trigonal ZrTl2F6 in P-3m1, (10-10) surface, t_film = 21.0 Å by GGA-PBEsol -> computed energy band gap 4.93 eV